| crystal | symmetry | system | lab value | method | remark | result |
|---|---|---|---|---|---|---|
| trigonal Sr<sub>3</sub>Ag<sub>2</sub>Sn<sub>2</sub>P<sub>4</sub> | P-3m1 | - | - | DFT-PBEsol | - | formation energy -0.52 eV/atom |
| tetragonal La<sub>3</sub>FeSn | P4mm | - | - | DFT-r2SCAN | doubtful | mean distance to the nearest neighbour 2.700 Å |
| trigonal HfRuBr<sub>6</sub> | P-31m | - | - | vdW-DF | - | volume 32.4 Å³/atom |
| cubic BeTe | F-43m | - | band gap 2.8 eV (indirect) | DFT-HSE06 | - | calculated band gap 2.71 eV |
| monoclinic Mg<sub>2</sub>ZnCdSe<sub>4</sub> | Cm | - | - | DFT (LDA) | - | volume 25.2 Å³/atom |
| rhombohedral Sc<sub>2</sub>InYN<sub>4</sub> | R3m | - | - | DFT-PBEsol | - | formation energy -1.41 eV/atom |
| orthorhombic Mg<sub>2</sub>NiGa<sub>3</sub> | Pmm2 | - | - | DFT-PBEsol | - | volume 16.4 Å³/atom |
| SrPtAl2Si | I4mm | - | - | HISS | - | calculated band gap 0.00 eV |
| monoclinic ordered Rb<sub>0.5</sub>K<sub>0.5</sub>O | C2/c | - | - | SCAN | - | mean electron effective mass 0.97 m_e |
| monoclinic ordered CrSe<sub>1.25</sub>S<sub>0.75</sub> | Cm | - | - | rVV10 | - | mean electron effective mass 1.40 m_e |
| tetragonal SrTiO<sub>3</sub> | - | shear strain of +1.2% between the [110] and [001] directions | - | DFT-PBEsol | - | lowest optical phonon at the zone centre (negative if imaginary) -69.76 cm⁻¹ |
| monoclinic ZnGa<sub>2</sub>Se<sub>2</sub>S<sub>2</sub> | C2 | - | - | DFT (LDA) | - | hole mass (harmonic mean over directions) 0.311 m_e; highest zone-centre vibration of the computed cell 357.2 cm⁻¹; energy of mixing from ZnGa2Se4 and ZnGa2S4 in the I-42m structure 3.380 meV/atom |